First-principles data

With HSE06 on r²SCAN geometries, we obtain for an O atom (bonded to 2 In and 2 Ga; 3.62 Å from the defect) at an O vacancy holding one H (charge -1; as H on metal; the missing O was bonded to 3 In and 1 Ga; nearest metals In at 1.6 Å, Ga at 1.7 Å, In at 2.4 Å, In at 2.4 Å and Ga at 3.6 Å) in amorphous In-Ga oxide (In:Ga = 1:1) (remark: such values missed their lab check; a learned potential made the glass; metals trap two of the electrons, and in HSE06 such forms are almost never as stable as charge +1) a quadrupole coupling C_Q of ¹⁷O of 3.77 MHz.
Calculations on an O atom (bonded to 2 In and 1 Ga at 1.87 to 2.37 Å) in amorphous In-Ga-Zn-O (In:Ga:Zn = 3:2:1) (defect-free, quenched sample 6) with HSE06 on r²SCAN geometries (remark: such values missed their lab check; a learned potential made the glass) yield a quadrupole coupling C_Q of ¹⁷O of 4.35 MHz.
Calculations on an O atom (bonded to 1 In, 1 Ga and 1 Zn; to 1 In, 1 Ga and 2 Zn without the defect; 1.84 Å from the defect) at interstitial H (charge +1; as a hydroxyl; nearest metals Zn at 2.4 Å, Ga at 2.4 Å, Zn at 2.6 Å, In at 2.7 Å and Ga at 3.3 Å) in amorphous In-Ga-Zn-O (In:Ga:Zn = 1:1:4) with r²SCAN (remark: such values missed their lab check; a learned potential made the glass; includes a lasting rearrangement of the glass) yield a quadrupole coupling C_Q of ¹⁷O of 2.46 MHz and a field-gradient asymmetry η of 0.65.
Calculations on an O atom (bonded to 2 In and 1 Zn at 1.92 to 2.21 Å) in amorphous In-Ga-Zn-O (In:Ga:Zn = 2:1:2) (defect-free, quenched sample 5) with r²SCAN (remark: such values missed their lab check; a learned potential made the glass) yield a quadrupole coupling C_Q of ¹⁷O of 2.28 MHz and a field-gradient asymmetry η of 0.82.
Calculations on an O atom (bonded to 1 Ga and 2 Zn; 3.13 Å from the defect) at interstitial H (charge -1; as a hydroxyl; nearest metals Zn at 2.5 Å, Zn at 2.6 Å, In at 2.8 Å, Ga at 2.9 Å and Zn at 3.1 Å) in low-density a-InGaZnO4 model with ρ = 5.24 g·cm⁻³ with r²SCAN (remark: such values missed their lab check; a learned potential made the glass; the structure isn't a minimum in HSE06; metals trap two of the electrons, and in HSE06 such forms are almost never as stable as charge +1) yield a quadrupole coupling C_Q of ¹⁷O of 4.59 MHz and a field-gradient asymmetry η of 0.43.
With r²SCAN, we obtain for an O atom (bonded to 3 Ga; 2.85 Å from the defect) at an O vacancy (charge +2; the missing O was bonded to 2 In and 2 Ga; nearest metals Ga at 2.1 Å, In at 2.3 Å, Ga at 2.4 Å, In at 2.7 Å and Ga at 3.3 Å) in amorphous In-Ga-Zn-O (In:Ga:Zn = 2:3:1) (remark: such values missed their lab check; a learned potential made the glass) a quadrupole coupling C_Q of ¹⁷O of 6.13 MHz and a field-gradient asymmetry η of 0.53.
With LAK on r²SCAN geometries, we obtain for an O atom (bonded to 3 In; 2.91 Å from the defect) at an O vacancy with one H 4.4 Å away (charge -1; as H on metal; the missing O was bonded to 2 In and 2 Zn; the metals nearest to the vacant site are In at 1.8 Å, In at 2.0 Å, Zn at 2.2 Å, Zn at 3.2 Å and In at 3.5 Å) in amorphous In-Zn-O with In:Zn = 2:1 (remark: such values missed their lab check; a learned potential made the glass; the structure isn't a minimum in HSE06; it may ionize in a larger cell; metals trap two of the electrons, and in HSE06 such forms are almost never as stable as charge +1) a quadrupole coupling C_Q of ¹⁷O of 4.50 MHz.
With r²SCAN, we obtain for an O atom (bonded to 2 In and 2 Ga; 3.15 Å from the defect) at an O vacancy holding one H (charge +1; as H on metal; the missing O was bonded to 4 In; nearest metals In at 2.1 Å, In at 2.1 Å, In at 2.4 Å, In at 2.5 Å and Ga at 3.4 Å) in amorphous In-Ga-O with In:Ga = 2:1 (remark: such values missed their lab check; a learned potential made the glass) a quadrupole coupling C_Q of ¹⁷O of 2.09 MHz and a field-gradient asymmetry η of 0.71.